Simulation summary

formula, space group, system, functional, remark, result
BaMgO2, P3121, at 600 K, DFT (r2SCAN), -, 3rd-order/2nd-order force ratio in percent for thermal displacements with classical statistics 24; percentage contribution of four-phonon processes to the scattering of heat-carrying phonons 12; percentage contribution of tunneling to thermal conductivity 25
ZnInGaTe4, I-4, at 600 K, r2SCAN+rVV10, -, phonon frequency at which cumulative κ_lat reaches 50% of the total 28 cm^-1; phonon frequency at which cumulative κ_lat reaches 90% of the total 58 cm^-1
SrAu2Se2, I41/amd, at 300 K, r2SCAN+rVV10, -, median group speed of heat-carrying modes in the direction of best heat conduction 1.4 km/s; median lifetime of the phonons responsible for heat conduction along the easiest heat-flow direction 1.8 ps
clinobarylite (Be2BaSi2O7), -, -, DFT (r2SCAN), -, low-frequency dielectric constant 9.2
Sb8Te9, R-3m, -, r2SCAN+rVV10, "may be too low, without LO-TO splitting", maximum phonon frequency 179 cm^-1
AlPSe, "C2/m, #12", for T = 300 K, r2SCAN+rVV10, -, phonon frequency below which 50% of the heat is carried for a grain size of 100 nm 80 cm^-1; phonon frequency below which 90% of the heat is carried for a grain size of 100 nm 164 cm^-1
Bi3Ba2, "Immm, #71", -, r2SCAN+rVV10, -, 1D u_rms(Ba) at 0 K 0.043 angstrom; 1D u_rms(Bi) at 0 K 0.041 angstrom
Sc3SbTe2, "Immm, #71", -, r2SCAN+rVV10, -, NN Sc–Sb separation 2.86 angstrom; NN Sc–Te separation 2.93 angstrom
Ca2Mg2CuP3, P63/mmc, -, HSE06 with spin–orbit coupling, -, intrinsic electrical conductivity in the a direction divided by the relaxation time at 600 K 0.00019 ×10¹⁸ per Ω m s; intrinsic electrical conductivity in the a direction divided by the relaxation time at 900 K 0.014 ×10¹⁸ per Ω m s
Sb4Se3, "R-3m, #166", -, r2SCAN with spin–orbit coupling, "The undoped crystal's own electrons and holes change the coefficient by 10 μV/K or more up to 10²⁰ per cm³ at 300 K, up to 10²⁰ at 600 K and up to 10²⁰ at 900 K, and the second set's often at heavier doping and lower temperature too. Those values, of which some even have their sign reversed, hang on the overlap, and on giving electrons and holes the same relaxation time. r2SCAN can close a real gap. HSE06 gives these bands no gap", intrinsic electrical conductivity in the a direction divided by the relaxation time at 300 K 28 ×10¹⁸ per Ω m s; intrinsic electrical conductivity in the a direction divided by the relaxation time at 600 K 27 ×10¹⁸ per Ω m s; intrinsic electrical conductivity in the a direction divided by the relaxation time at 900 K 28 ×10¹⁸ per Ω m s
FeTi3S6, P-31c, -, DFT (r2SCAN), -, volume per atom 18.0 Å³ per atom
In3GaN4, Cm, -, HSE06 with spin–orbit coupling, -, Seebeck coefficient α at 600 K without doping -723 μV/K; Seebeck coefficient α at 900 K without doping -471 μV/K
ordered Ba0.5Sr0.5CO3, "C2/c, #15", holes, r2SCAN with spin–orbit coupling, -, thermoelectric power at 900 K and a carrier density of 1e+18 cm⁻³ 776 μV/K; thermoelectric power at 900 K and a carrier density of 1e+19 cm⁻³ 577 μV/K; thermoelectric power at 900 K and a carrier density of 1e+20 cm⁻³ 379 μV/K; thermoelectric power at 900 K and a carrier density of 1e+21 cm⁻³ 181 μV/K
Pr3Si2O8Cl, "C2/c, #15", for T = 300 K, DFT (r2SCAN), -, intragranular κ_lat along the a axis (grain size 100 nm) 1.4 W/m-K; lattice contribution to the thermal conductivity along b within one grain of size 100 nm 1.4 W/m-K; intragrain lattice thermal conductivity along c for a grain size of 100 nm 1.8 W/m-K
CdMg3Te4, "P-4m2, #115", -, r2SCAN and r2SCAN+rVV10, -, optical dielectric constant 5.48; lattice contribution to the static dielectric constant 2.40; index of refraction 2.34; linear birefringence 0.015; sub-bandgap reflectance 0.161; αel 38.5 Å³ per formula unit
cubic Laves phase Cr2Nb, -, -, DFT (r2SCAN), -, critical temperature Tc (Coulomb pseudopotential μ* = 0.10) 15 K; critical temperature Tc (Coulomb pseudopotential μ* = 0.16) 10 K